BEEF-vdW predicts that Al1 As3 Ga5 N3 (P3m1) (under biaxial strain of -1.2% in the (0001) plane) has a density of states within about 0.4 eV of the Fermi level of 0.118 states/eV per atom.